Computed values

Ag2 Au1 Br1 Se3 Te1 (space group Cm) by DFT-LDA (remark: doubtful: it includes the strain energy of another functional's geometry) -> energy of mixing from Ag3TeSe3Br and Au3TeSe3Br in the R3m structure -16.30 meV/atom